Simulation summary

| formula | symmetry | case | method | density of states within about 0.2 eV of the Fermi level [states/eV per atom] |
|---|---|---|---|---|
| (11-20) C2TaZr surface | R-3m | 6.4 Å thick film | DFT-LDA | 0.446 |
| (110) C2NbTi surface | P4/mmm | 6.6 Å thick film | DFT (PBEsol) | 0.239 |
| Si4TaTi | - | film with its surfaces parallel to the (110) planes, thickness: approx. 8 Å, indexing: ordered cell, substitution: Al for outermost Si | DFT (PBEsol) | 0.506 |
| (11-20) As2CdSn surface | R-3m | 8.0 Å thick film | DFT (PBEsol) | 0.456 |